With GGA-PBE, we obtain for CuAl2-type FeSn2 an energy of formation of 0.01 eV/atom.
With r²SCAN, we obtain for Ba3SiO5 (I4/mcm) an energy of formation of -3.16 eV/atom.
Calculations on Ra4Sb2O (No. 107) with r²SCAN+rVV10 yield an energy of formation of -1.64 eV/atom.
With r²SCAN, we obtain for Sc2NBr (No. 194) an energy of formation of -1.65 eV/atom.
Calculations on Sr2Mn3FeAs4 (No. 156) with GGA-PBE yield an energy of formation of -0.51 eV/atom.
With r²SCAN, we obtain for CaCoN (No. 131) an energy of formation of -0.71 eV/atom.
With r²SCAN, we obtain for LaCoMnO6 (No. 149) an energy of formation of -2.11 eV/atom.
With r²SCAN+U, we obtain for CrVO3 (No. 11) an energy of formation of -2.27 eV/atom.
Calculations on La2Co2Br (No. 187) with r²SCAN yield an energy of formation of -0.73 eV/atom.
With r²SCAN, we obtain for CuNi3O4 (No. 123) an energy of formation of -1.01 eV/atom.
Calculations on LaCrTeO6 (No. 149) with r²SCAN yield an energy of formation of -2.35 eV/atom.
Calculations on CdCl2-type MnCl2 with r²SCAN+U+rVV10 yield an energy of formation of -1.64 eV/atom. When it is measured, the formation enthalpy is -482 kJ/mol (298 K).
Calculations on Ba3Fe2O5F2 (No. 139) with r²SCAN yield an energy of formation of -2.75 eV/atom.